{"compound": "WMoSSe3", "space_group": "Pm", "method": "r2SCAN+D3(BJ)", "orientationally averaged effective hole mass (harmonic average) [mₑ]": 0.847}